First-principles data

Calculations on the (112̄0) face of Pb₄C₃Ge (space group No. 156) (5.9 Å film) with PET-MAD-S 1.6 (machine-learned potential) yield a surface formation energy of -0.36 J m⁻². With MACE-MPA-0 (machine-learned potential), we obtain for the (111) surface of fluorite-type PtSn2 (space group Fm-3m) (11.2 Å film) a surface formation energy of 0.53 J m⁻². Calculations on the (112̄0) face of K₂HCl (space group No. 166) (8.6 Å film) with DFT (PBE) yield a surface formation energy of 0.24 J m⁻². With PW91, we obtain for the (112̄0) face of Pb₂SnSSe₂ (space group No. 156) (8.6 Å film) (remark: doubtful: it includes the strain energy of another functional's geometry) a surface formation energy of 0.21 J m⁻². Calculations on the (112̄0) face of TaMoN₂ (space group No. 194) (4.4 Å film) with DFT (PBE) yield a surface formation energy of 2.66 J m⁻². With MACE-MPA-0 (machine-learned potential), we obtain for the (11-20) surface of FeCoSi4 (space group R-3m) (3.8 Å film) a surface formation energy of 1.54 J m⁻². Calculations on the (100) surface of RuSe2 (space group Pnnm) (12.3 Å film) with DFT (PBE) yield a surface formation energy of 1.45 J m⁻². Calculations on the (110) surface of PbSn4Te5 (space group I4/mmm) (9.7 Å film) with DFT (PBEsol) (remark: doubtful: it includes the strain energy of another functional's geometry) yield a surface formation energy of 0.24 J m⁻². Calculations on the (112̄0) face of WC-type zirconium monosulfide (5.2 Å film) with DFT (PBEsol) (remark: doubtful: it includes the strain energy of another functional's geometry) yield a surface formation energy of 1.77 J m⁻². With SCC-DFTB (tight binding), we obtain for the (0001) surface of 4H-Ag (space group P63/mmc) (11.7 Å film) a surface formation energy of 1.08 J m⁻². Experiment gives Ag (Fm-3m) a mean surface energy of 1.14 J/m² (crystal-vapour). Calculations on the (010) face of Nb₄CN (space group No. 11) (7.8 Å film) with DFT (r2SCAN) yield a surface formation energy of 2.97 J m⁻². With DFT (r2SCAN), we obtain for the (001) face of HfSnO₄ (space group No. 14) (10.7 Å film) a surface formation energy of 1.63 J m⁻².